DFT results

Crystal & Symmetry & Method & Result & measured \\
\hline
Sc5Se6 & C2/m & r²SCAN & ρ 4.84 g/cm3; E_hull (compound itself excluded from the hull) -23 meV per atom; E_coh 5.15 eV atom⁻¹; density of states at the Fermi level 0.48 per eV per atom & - \\
AlGaSeTe & P6_3mc, #186 & r2SCAN+D4 & ρ 4.53 g/cm3; E_hull (compound itself excluded from the hull) 43 meV per atom & - \\
AsHo3SSe & Imm2, #44 & r2SCAN+rVV10 & ρ 8.44 g/cm3; E_hull (compound itself excluded from the hull) 13 meV per atom; density of states at the Fermi level 0.36 per eV per atom & - \\
BeMoO4 & P3121 & r²SCAN & ρ 3.27 g/cm3; E_hull (compound itself excluded from the hull) 4 meV per atom; E_coh 5.83 eV atom⁻¹ & - \\
As2BiCs4KSi & P2_1/m, #11 & r²SCAN & ρ 4.21 g/cm3; E_hull (compound itself excluded from the hull) 27 meV per atom; E_coh 2.35 eV atom⁻¹ & - \\
F2Ge & P2_12_12_1, #19 & r2SCAN+D4 & ρ 3.91 g/cm3; E_hull (compound itself excluded from the hull) 11 meV per atom & density 3.64 g/cm³ (orthorhombic, 298 K) \\
AgGaI4 & I-4, #82 & r²SCAN & ρ 4.60 g/cm3; E_hull (compound itself excluded from the hull) -33 meV per atom; E_coh 2.31 eV atom⁻¹ & - \\
Al9Ti & Cmmm, #65 & r²SCAN & ρ 3.05 g/cm3; E_hull (compound itself excluded from the hull) 27 meV per atom; E_coh 3.85 eV atom⁻¹; density of states at the Fermi level 0.40 per eV per atom & - \\
As4CaIn4Sr & P-3m1, #164 & r²SCAN & ρ 5.32 g/cm3; E_hull (compound itself excluded from the hull) 0 meV per atom; E_coh 3.29 eV atom⁻¹ & - \\
Ge2MoV5 & C2, #5 & r²SCAN & ρ 7.59 g/cm3; E_hull (compound itself excluded from the hull) -4 meV per atom; E_coh 4.96 eV atom⁻¹; density of states at the Fermi level 1.06 per eV per atom & - \\
Hf2O6SrYb & Pmn2_1, #31 & r²SCAN & ρ 8.99 g/cm3; E_hull (compound itself excluded from the hull) 11 meV per atom; E_coh 6.98 eV atom⁻¹ & - \\
B2CaGaHO6 & Pna2_1, #33 & r²SCAN & ρ 3.22 g/cm3; E_hull (compound itself excluded from the hull) 33 meV per atom; E_coh 5.80 eV atom⁻¹ & - \\
AgHgPd2 & P4/mmm, #123 & r²SCAN & ρ 12.88 g/cm3; E_hull (compound itself excluded from the hull) 29 meV per atom; E_coh 3.04 eV atom⁻¹; density of states at the Fermi level 0.22 per eV per atom & - \\
K8LiTe & P4/nmm & r²SCAN & ρ 1.19 g/cm3; E_coh 1.43 eV atom⁻¹ & - \\
As4Br4Cl2F7ORb3 & P1, #1 & r²SCAN & ρ 3.08 g/cm3; E_hull (compound itself excluded from the hull) 42 meV per atom; E_coh 3.27 eV atom⁻¹ & - \\
LiTl2IrO6 & P21/c & r²SCAN & ρ 9.82 g/cm3; E_hull (compound itself excluded from the hull) 30 meV per atom; E_coh 4.01 eV atom⁻¹; density of states at the Fermi level 0.07 per eV per atom & - \\
InS & Pbca, #61 & r2SCAN+rVV10 & ρ 5.04 g/cm3; E_hull (compound itself excluded from the hull) 10 meV per atom; E_coh 3.54 eV atom⁻¹ & InS (Pnnm): density 5.18 g/cm³ \\
GeN2Zn & Pna2_1, #33 & r²SCAN & ρ 6.08 g/cm3; E_hull (compound itself excluded from the hull) 13 meV per atom; E_coh 4.06 eV atom⁻¹ & - \\
CoNi2 & Cmcm, #63 & r²SCAN & ρ 9.23 g/cm3; E_hull (compound itself excluded from the hull) 18 meV per atom; E_coh 4.68 eV atom⁻¹; density of states at the Fermi level 0.91 per eV per atom & - \\
AlF5HORb2 & P2, #3 & r2SCAN+rVV10 & ρ 3.54 g/cm3; E_hull (compound itself excluded from the hull) 60 meV per atom; E_coh 4.45 eV atom⁻¹ & - \\
Ge3As2Te6 & C2/m & rev-vdW-DF2 & ρ 6.20 g/cm3; E_hull (compound itself excluded from the hull) 7 meV per atom & Ge3As2Te6 (trigonal, R-3m): density 6.29 g/cm³ (X-ray density) \\
Ag2Ba & P6/mmm, #191 & r²SCAN & ρ 6.57 g/cm3; E_hull (compound itself excluded from the hull) -34 meV per atom; E_coh 2.88 eV atom⁻¹; density of states at the Fermi level 0.34 per eV per atom & - \\
AgBa2 & R-3m, #166 & r2SCAN+rVV10 & ρ 4.27 g/cm3; E_hull (compound itself excluded from the hull) 72 meV per atom; E_coh 2.62 eV atom⁻¹; density of states at the Fermi level 1.00 per eV per atom & - \\
Bi3Cl16Li3PbZn & P2, #3 & r2SCAN+rVV10 & ρ 4.05 g/cm3; E_hull (compound itself excluded from the hull) 40 meV per atom; E_coh 3.04 eV atom⁻¹ & - \\